DFT results

Calculations on Fe2Pd3Cu3 in Immm with r²SCAN yield a m(Fe) of 3.14 μB. With r²SCAN, we obtain for RhNiCa2Ge4 in Amm2, orthorhombic an imaginary part of the interband dielectric function at 0.5 eV of 54, an imaginary part of the interband dielectric function at 0.75 eV of 26, an imaginary part of the interband dielectric function at 1 eV of 22, an imaginary part of the interband dielectric function at 1.25 eV of 20, an imaginary part of the interband dielectric function at 1.5 eV of 15 and an imaginary part of the interband dielectric function at 2 eV of 11.